| Crystal | Symmetry | Theory | low-frequency dielectric constant |
|---|---|---|---|
| lithium nitride hydride | I4<sub>1</sub>/a, no. 88 | r2SCAN | 10.9 |